Relaxed structures from a DFT study of Au on Al's site at the Al core of the 30° Shockley partial in AlSb (F-43m)

They can include metastable forms and reference structures, such as a clean host or a free molecule. Learned potentials proposed many of the starting structures, and made any amorphous part.

The defect in the dipole's cell (Al287AuSb288), relaxed in r2SCAN:
576
Lattice="23.3494 -21.4254 1.0394 22.1577 21.4254 -0.9375 0 0 17.4789" pbc="T T T"
Sb 13.612 10.259 -0.399
Al 16.152 11.146 -0.261
Al 31.318 11.08 -0.292
Sb 18.728 6.69 -0.209
Sb 26.321 6.662 -0.167
Al 28.847 7.532 -0.213
Al 21.26 7.566 -0.171
Sb 21.229 10.241 -0.189
Sb 28.8 10.205 -0.23
Al 23.757 11.12 -0.181
Sb 16.177 13.832 -0.233
Al 18.72 14.707 -0.157
Al 26.275 14.68 -0.176
Sb 23.863 3.105 -0.087
Al 18.795 4.016 -0.136
Al 26.381 3.989 -0.104
Sb 23.755 13.796 -0.145
Sb 18.785 17.384 -0.065
Sb 26.298 17.357 -0.096
Al 23.986 0.434 0.04
Al 16.567 0.457 0.049
Al 21.326 18.286 -0.038
Sb 14.113 -0.493 0.137
Al 14.138 -3.176 0.301
Al 29.268 -3.111 0.257
Sb 31.913 -7.555 0.421
Sb 34.456 -3.892 0.417
Al 11.685 -6.883 0.504
Al 34.442 -6.6 0.524
Sb 11.71 -4.251 0.51
Sb 9.146 -7.678 0.66
Al 6.644 -3.162 0.775
Al 37.005 -3.023 0.908
Sb 6.696 -0.467 0.935
Al 4.248 0.481 1.044
Sb 44.891 -0.458 1.166
Al 42.391 0.457 1.231
Sb 4.613 3.138 1.319
Sb 37.163 -0.344 1.386
Al 7.18 4.01 1.395
Al 37.616 4.105 1.548
Sb 7.243 6.691 1.495
Sb 35.116 3.322 1.551
Sb 37.66 6.759 1.635
Al 9.793 7.553 1.702
Sb 12.438 3.072 1.827
Al 12.345 11.183 1.761
Sb 14.911 6.687 1.869
Al 32.66 7.464 1.873
Sb 32.602 10.164 1.866
Sb 17.428 10.257 1.936
Sb 10.435 -0.678 1.999
Al 14.965 4.008 1.955
Sb 30.123 6.634 1.96
Sb 22.528 6.671 2.021
Al 25.054 7.549 2.015
Al 17.447 7.577 1.962
Sb 25.016 10.223 1.999
Al 19.964 11.134 1.993
Al 27.538 11.099 1.959
Sb 19.976 13.812 2.03
Sb 27.524 13.773 1.989
Al 22.506 14.699 2.049
Sb 20.069 3.116 2.071
Sb 27.653 3.099 2.079
Al 22.593 3.998 2.086
Al 30.181 3.956 2.061
Sb 22.558 17.375 2.139
Al 25.083 18.278 2.116
Sb 25.28 -0.465 2.218
Sb 32.736 -0.415 2.179
Al 20.229 0.447 2.246
Al 27.787 0.429 2.182
Sb 17.722 -0.453 2.294
Al 12.817 0.444 2.254
Sb 20.399 -18.288 2.395
Al 22.922 -17.388 2.358
Sb 23.002 -14.713 2.438
Al 22.991 -6.688 2.449
Sb 22.922 -4.016 2.377
Al 17.871 -3.126 2.405
Al 25.443 -3.133 2.383
Al 18.002 -13.791 2.491
Al 25.53 -13.823 2.45
Sb 17.989 -11.125 2.528
Sb 25.554 -11.145 2.482
Al 28.086 -10.256 2.53
Al 20.504 -10.243 2.482
Sb 20.472 -7.572 2.465
Sb 28.078 -7.577 2.502
Sb 15.372 -4.042 2.5
Sb 30.57 -3.995 2.483
Al 33.1 -3.05 2.54
Al 15.417 -6.719 2.551
Al 30.61 -6.675 2.58
Al 10.399 -3.295 2.621
Al 34.997 0.913 2.557
Sb 33.168 -11.173 2.691
Al 12.938 -10.317 2.678
Sb 12.92 -7.65 2.712
Sb 35.712 -7.541 2.741
Al 7.88 -6.779 2.846
Sb 7.888 -4.111 2.907
Al 38.255 -6.67 2.978
Al 8.162 0.451 3.003
Sb 38.306 -3.98 3.068
Al 40.878 -3.128 3.165
Sb 3.077 -0.464 3.237
Al 0.584 0.459 3.299
Sb 41.131 -0.458 3.398
Al 38.646 0.453 3.495
Sb 8.503 3.079 3.563
Sb 38.767 3.144 3.738
Al 11.078 3.912 3.945
Sb 11.077 6.618 3.917
Al 36.403 7.578 3.852
Au 34.087 3.772 3.978
Sb 33.985 6.501 4.004
Al 13.61 7.561 4.03
Sb 13.611 10.258 3.972
Al 31.327 11.092 4.035
Al 28.853 7.541 4.135
Sb 28.806 10.216 4.128
Al 16.148 11.153 4.107
Sb 16.167 13.842 4.133
Sb 31.462 3.04 4.195
Sb 16.251 3.114 4.18
Al 18.786 4.005 4.237
Sb 18.722 6.681 4.161
Sb 26.329 6.661 4.193
Al 21.256 7.562 4.197
Sb 21.23 10.238 4.179
Al 23.759 11.122 4.186
Sb 23.766 13.801 4.221
Al 18.712 14.71 4.215
Al 26.29 14.688 4.189
Al 31.39 0.4 4.341
Sb 23.868 3.106 4.279
Al 26.384 3.986 4.255
Sb 18.766 17.387 4.312
Sb 26.341 17.369 4.269
Al 21.305 18.285 4.336
Sb 21.525 -0.455 4.419
Sb 28.933 -0.518 4.416
Al 16.401 0.448 4.447
Al 24.028 0.436 4.399
Sb 24.17 -18.289 4.535
Al 19.128 -17.384 4.59
Al 26.707 -17.387 4.551
Sb 26.788 -14.71 4.64
Al 21.742 -13.822 4.631
Sb 24.252 -7.589 4.644
Sb 19.144 -4.022 4.586
Sb 26.709 -4.047 4.592
Al 29.231 -3.156 4.635
Al 21.654 -3.127 4.553
Sb 13.873 -0.476 4.564
Sb 19.224 -14.708 4.669
Al 29.326 -13.823 4.709
Sb 21.754 -11.145 4.665
Sb 29.363 -11.139 4.73
Al 16.725 -10.267 4.729
Al 24.277 -10.261 4.663
Sb 16.696 -7.596 4.719
Al 19.206 -6.695 4.653
Al 26.779 -6.713 4.673
Al 14.095 -3.147 4.674
Sb 14.221 -11.185 4.826
Al 31.902 -10.245 4.85
Sb 31.914 -7.549 4.792
Sb 34.47 -3.897 4.782
Al 11.627 -6.714 4.877
Al 34.446 -6.605 4.893
Sb 11.59 -4.014 4.892
Sb 9.139 -7.657 5.011
Al 6.71 -3.168 5.136
Al 37.025 -3.034 5.239
Sb 6.974 -0.482 5.243
Al 34.968 0.957 5.28
Al 4.445 0.45 5.375
Sb 44.811 -0.458 5.558
Al 42.314 0.461 5.633
Sb 37.295 -0.361 5.655
Sb 4.643 3.124 5.677
Al 7.199 4.002 5.744
Sb 7.254 6.685 5.852
Al 37.624 4.137 5.972
Sb 37.669 6.783 6.037
Al 32.647 7.486 6.145
Al 9.799 7.553 6.064
Al 12.345 11.186 6.131
Sb 12.399 3.046 6.219
Sb 14.898 6.669 6.243
Sb 32.595 10.179 6.181
Al 14.943 3.984 6.333
Al 30.158 3.96 6.312
Sb 30.116 6.639 6.301
Al 17.437 7.568 6.329
Sb 17.424 10.25 6.3
Al 27.537 11.095 6.319
Sb 20.075 3.116 6.438
Sb 27.638 3.097 6.447
Sb 35.165 3.327 6.389
Sb 22.53 6.671 6.387
Al 25.055 7.548 6.374
Sb 25.015 10.221 6.365
Al 19.961 11.13 6.359
Sb 19.978 13.808 6.393
Sb 27.518 13.767 6.36
Al 22.509 14.697 6.411
Sb 32.895 -0.356 6.451
Al 22.598 3.998 6.453
Sb 22.565 17.374 6.496
Al 25.09 18.282 6.468
Sb 17.753 -0.458 6.595
Sb 25.245 -0.469 6.62
Al 20.251 0.447 6.579
Al 27.74 0.428 6.592
Al 22.909 -17.385 6.725
Sb 20.381 -18.286 6.756
Sb 22.996 -14.71 6.811
Al 25.523 -13.814 6.823
Sb 20.47 -7.571 6.844
Al 22.988 -6.69 6.824
Sb 15.375 -4.048 6.84
Sb 22.917 -4.019 6.755
Al 17.873 -3.131 6.759
Al 25.436 -3.136 6.758
Al 12.662 0.425 6.806
Al 18.014 -13.784 6.879
Sb 17.992 -11.119 6.911
Sb 25.554 -11.137 6.853
Al 20.506 -10.241 6.857
Al 28.088 -10.248 6.905
Sb 28.086 -7.568 6.872
Al 15.423 -6.723 6.904
Sb 30.592 -3.974 6.851
Al 33.125 -3.008 6.889
Al 12.937 -10.319 7.004
Sb 12.923 -7.654 7.003
Al 30.621 -6.66 6.953
Sb 33.171 -11.174 7.058
Sb 35.71 -7.54 7.113
Al 7.874 -6.79 7.214
Al 10.373 -3.29 7.192
Al 38.25 -6.657 7.345
Sb 7.866 -4.125 7.309
Sb 38.29 -3.963 7.441
Al 40.859 -3.114 7.542
Sb 3.121 -0.457 7.528
Al 0.623 0.459 7.612
Al 8.002 0.48 7.558
Sb 10.368 -0.672 7.808
Sb 41.009 -0.435 7.796
Al 38.493 0.51 7.925
Sb 8.466 3.11 7.953
Sb 38.805 3.167 8.141
Al 36.372 7.623 8.235
Al 11.056 3.928 8.326
Sb 11.069 6.629 8.289
Sb 13.612 10.26 8.339
Sb 33.852 6.763 8.391
Al 13.607 7.564 8.399
Al 31.315 11.084 8.376
Sb 16.272 3.116 8.546
Al 33.799 4.112 8.485
Sb 18.728 6.691 8.528
Al 28.844 7.532 8.488
Sb 21.229 10.241 8.548
Sb 28.799 10.205 8.491
Al 16.151 11.152 8.471
Sb 16.174 13.839 8.492
Al 31.58 0.482 8.627
Sb 31.351 3.137 8.556
Al 18.795 4.017 8.602
Al 26.378 3.988 8.623
Sb 26.319 6.661 8.559
Al 21.26 7.566 8.564
Al 23.757 11.12 8.552
Sb 23.754 13.796 8.591
Al 18.719 14.71 8.577
Al 26.275 14.68 8.556
Sb 26.298 17.356 8.64
Sb 23.861 3.105 8.653
Sb 18.783 17.387 8.666
Al 21.325 18.285 8.697
Sb 21.475 -0.452 8.804
Sb 29.077 -0.449 8.754
Al 23.985 0.433 8.788
Al 16.568 0.458 8.789
Sb 24.177 -18.29 8.89
Al 26.715 -17.39 8.905
Al 21.64 -3.123 8.926
Sb 14.114 -0.493 8.876
Al 19.167 -17.384 8.974
Sb 26.793 -14.714 9
Al 21.749 -13.817 9.009
Sb 21.763 -11.14 9.037
Al 24.285 -10.252 9.036
Sb 24.267 -7.576 9.013
Al 19.195 -6.687 9.026
Al 26.794 -6.689 9.041
Sb 19.127 -4.014 8.959
Sb 26.736 -4.015 8.958
Al 14.138 -3.176 9.038
Al 29.263 -3.112 8.998
Sb 19.234 -14.708 9.051
Al 29.333 -13.835 9.072
Sb 29.365 -11.149 9.097
Al 16.712 -10.251 9.102
Sb 16.681 -7.58 9.094
Sb 14.196 -11.134 9.201
Al 31.902 -10.251 9.218
Sb 31.912 -7.555 9.163
Al 11.685 -6.883 9.234
Sb 11.71 -4.25 9.245
Sb 34.46 -3.893 9.154
Al 34.441 -6.599 9.262
Sb 9.145 -7.675 9.364
Al 6.644 -3.162 9.507
Al 37.021 -3.046 9.643
Sb 6.697 -0.467 9.67
Al 4.248 0.479 9.782
Sb 44.88 -0.458 9.894
Al 42.375 0.454 9.953
Sb 37.186 -0.388 10.094
Sb 4.615 3.137 10.055
Al 7.181 4.008 10.133
Sb 7.244 6.689 10.234
Al 37.582 4.092 10.353
Sb 37.629 6.75 10.399
Al 9.794 7.551 10.441
Al 12.344 11.182 10.5
Sb 12.439 3.074 10.566
Sb 35.084 3.254 10.59
Sb 14.912 6.689 10.608
Al 32.573 7.644 10.565
Sb 32.565 10.296 10.577
Sb 10.436 -0.679 10.734
Al 14.965 4.01 10.693
Sb 30.09 6.679 10.687
Al 17.447 7.581 10.699
Al 25.053 7.553 10.744
Sb 25.016 10.226 10.733
Sb 17.426 10.262 10.671
Al 19.964 11.137 10.731
Al 27.538 11.102 10.685
Sb 27.524 13.774 10.721
Sb 20.068 3.119 10.811
Sb 27.633 3.108 10.821
Al 22.59 4.001 10.824
Al 30.135 4.004 10.766
Sb 22.527 6.674 10.757
Sb 19.974 13.815 10.767
Al 22.506 14.698 10.787
Sb 32.723 -0.449 10.862
Al 27.801 0.437 10.932
Sb 22.557 17.375 10.877
Al 25.084 18.275 10.853
Sb 25.292 -0.458 10.966
Sb 17.724 -0.448 11.035
Al 12.817 0.445 10.992
Al 20.23 0.45 10.989
Sb 20.414 -18.296 11.131
Al 22.933 -17.391 11.094
Sb 22.925 -4.014 11.117
Al 17.874 -3.121 11.145
Al 25.446 -3.128 11.123
Sb 23.006 -14.715 11.181
Al 17.983 -13.801 11.245
Al 25.531 -13.824 11.192
Sb 25.553 -11.146 11.223
Al 20.5 -10.246 11.223
Sb 20.472 -7.573 11.206
Sb 28.073 -7.581 11.241
Al 22.991 -6.687 11.189
Sb 15.374 -4.031 11.24
Sb 30.56 -4.008 11.222
Sb 17.983 -11.131 11.273
Al 28.084 -10.259 11.271
Al 15.42 -6.705 11.291
Al 30.604 -6.684 11.323
Al 33.084 -3.07 11.274
Sb 33.169 -11.176 11.43
Al 12.937 -10.286 11.416
Al 10.399 -3.294 11.356
Al 35.043 0.705 11.358
Sb 12.922 -7.625 11.45
Sb 35.713 -7.544 11.479
Al 7.88 -6.779 11.565
Sb 7.888 -4.111 11.636
Al 38.262 -6.687 11.715
Al 8.161 0.447 11.742
Sb 38.32 -4.008 11.802
Al 40.884 -3.135 11.904
Sb 3.073 -0.467 11.973
Al 0.579 0.455 12.032
Sb 41.146 -0.467 12.13
Al 38.651 0.414 12.232
Sb 8.502 3.075 12.303
Sb 38.816 3.111 12.477
Al 36.369 7.617 12.599
Al 11.077 3.911 12.684
Al 33.861 4.193 12.743
Sb 11.077 6.617 12.656
Sb 33.829 6.829 12.739
Sb 13.612 10.258 12.711
Al 13.61 7.56 12.77
Al 16.15 11.15 12.849
Al 31.301 11.151 12.779
Sb 16.251 3.118 12.92
Sb 31.42 3.112 12.927
Sb 18.724 6.686 12.9
Sb 26.314 6.672 12.933
Al 21.259 7.565 12.937
Al 28.828 7.566 12.875
Sb 21.232 10.242 12.918
Sb 28.796 10.237 12.869
Al 23.763 11.122 12.925
Sb 16.168 13.836 12.879
Al 26.294 14.685 12.928
Sb 23.86 3.109 13.02
Al 18.786 4.01 12.977
Al 26.369 3.998 12.996
Sb 23.768 13.801 12.96
Al 18.712 14.707 12.957
Sb 26.342 17.367 13.008
Al 24.036 0.44 13.144
Al 31.515 0.418 13.08
Sb 18.767 17.383 13.055
Al 21.306 18.281 13.076
Sb 21.531 -0.451 13.161
Sb 29.015 -0.457 13.159
Al 16.401 0.453 13.186
Sb 24.18 -18.294 13.27
Al 19.158 -17.393 13.328
Al 26.714 -17.39 13.289
Sb 19.148 -4.017 13.326
Sb 26.727 -4.021 13.331
Al 21.657 -3.123 13.294
Sb 13.873 -0.469 13.303
Sb 19.227 -14.715 13.409
Sb 26.792 -14.713 13.379
Al 21.744 -13.82 13.371
Al 29.329 -13.824 13.449
Sb 21.757 -11.143 13.405
Al 24.281 -10.254 13.403
Sb 24.26 -7.578 13.383
Al 19.21 -6.689 13.393
Al 26.788 -6.695 13.412
Al 14.096 -3.139 13.414
Al 29.252 -3.119 13.373
Sb 29.365 -11.141 13.469
Al 16.724 -10.252 13.469
Sb 16.699 -7.583 13.459
Sb 31.917 -7.553 13.531
Sb 34.48 -3.897 13.52
Sb 14.218 -11.155 13.566
Al 31.904 -10.248 13.589
Al 11.626 -6.698 13.618
Al 34.449 -6.603 13.629
Sb 11.589 -4.001 13.632
Sb 9.127 -7.612 13.752
Al 6.714 -3.179 13.876
Al 37.063 -3.085 13.993
Sb 6.974 -0.49 13.982
Al 35.107 0.705 13.969
Al 4.444 0.445 14.113
Sb 44.816 -0.462 14.298
Sb 37.432 -0.46 14.448
Al 42.319 0.454 14.373
Sb 4.644 3.119 14.419
Al 7.199 3.999 14.484
Sb 7.255 6.683 14.592
Al 37.617 4.092 14.676
Sb 35.131 3.23 14.826
Sb 37.64 6.75 14.755
Al 9.799 7.551 14.804
Al 32.57 7.65 14.938
Al 12.345 11.185 14.871
Sb 12.398 3.047 14.96
Sb 14.899 6.67 14.983
Sb 17.425 10.249 15.043
Sb 32.564 10.3 14.952
Al 14.942 3.985 15.073
Al 30.129 4.005 15.087
Sb 22.53 6.675 15.13
Sb 30.087 6.681 15.052
Al 17.438 7.568 15.071
Al 25.056 7.552 15.125
Sb 25.016 10.224 15.11
Al 19.963 11.129 15.101
Al 27.538 11.098 15.073
Sb 19.979 13.807 15.135
Sb 27.518 13.769 15.107
Sb 32.957 -0.386 15.226
Sb 20.074 3.12 15.178
Sb 27.627 3.108 15.184
Al 22.595 4.001 15.196
Al 22.511 14.696 15.153
Sb 22.566 17.373 15.238
Al 25.092 18.28 15.209
Sb 17.753 -0.454 15.334
Al 27.773 0.437 15.335
Al 20.251 0.45 15.317
Sb 25.271 -0.46 15.359
Sb 20.41 -18.295 15.49
Al 22.928 -17.388 15.462
Sb 23.002 -14.712 15.547
Sb 22.923 -4.015 15.494
Al 17.876 -3.125 15.498
Al 25.443 -3.129 15.498
Al 12.661 0.426 15.547
Al 17.99 -13.798 15.607
Al 25.526 -13.814 15.561
Sb 17.985 -11.129 15.645
Sb 25.555 -11.137 15.591
Al 20.501 -10.245 15.595
Al 28.087 -10.25 15.642
Sb 20.47 -7.572 15.582
Sb 28.083 -7.57 15.61
Al 15.426 -6.711 15.644
Al 22.99 -6.687 15.563
Sb 15.377 -4.038 15.58
Sb 30.585 -3.986 15.586
Al 33.115 -3.034 15.628
Al 12.938 -10.292 15.75
Sb 12.925 -7.632 15.745
Al 30.617 -6.668 15.688
Sb 33.171 -11.176 15.797
Sb 35.71 -7.542 15.854
Al 10.372 -3.29 15.937
Al 7.875 -6.792 15.978
Al 38.254 -6.676 16.102
Sb 7.866 -4.127 16.059
Sb 38.296 -3.99 16.21
Al 40.861 -3.123 16.29
Sb 3.122 -0.459 16.269
Al 8 0.477 16.298
Al 0.623 0.458 16.354
Sb 10.367 -0.672 16.552
Sb 41.048 -0.447 16.56
Al 38.542 0.494 16.702
Sb 8.464 3.107 16.694
Sb 38.833 3.161 16.832
Al 33.804 4.096 16.948
Sb 11.068 6.628 17.03
Al 36.375 7.615 16.957
Al 11.055 3.927 17.067
Sb 33.856 6.748 17.065
Al 13.606 7.563 17.14
Sb 16.271 3.115 17.286
Sb 31.365 3.139 17.28
Al 31.621 0.487 17.379
Sb 21.476 -0.452 17.538
Sb 29.108 -0.445 17.5
Sb 24.178 -18.291 17.636
Al 26.716 -17.392 17.647
Al 19.183 -17.385 17.691
Sb 26.793 -14.714 17.739
Al 21.75 -13.815 17.739
Sb 19.128 -4.014 17.697
Sb 26.741 -4.012 17.698
Al 21.641 -3.123 17.663
Sb 19.236 -14.708 17.773
Al 29.333 -13.835 17.811
Sb 21.764 -11.139 17.774
Sb 29.366 -11.149 17.835
Al 16.712 -10.254 17.837
Al 24.287 -10.25 17.774
Sb 16.681 -7.582 17.831
Sb 24.269 -7.574 17.752
Al 19.195 -6.688 17.764
Al 26.797 -6.687 17.78
Sb 14.197 -11.141 17.932
Al 31.902 -10.251 17.957
